DFT results

otherwise hydrogen-terminated Si(001) 2x1 surface, reaction AsH2C(CH3)3(g) → AsHC(CH3)3* + H* (dissociative adsorption) at the two atoms of one dimer (bare Si and bare Si), surface supercell of 2.36 nm²
functional: rev-vdW-DF2//r²SCAN+rVV10
remark: not checked against measurements
reactant adsorption energy (negative if bound): -1.13 eV
ΔE_rxn from the separated reactants to the product: -2.52 eV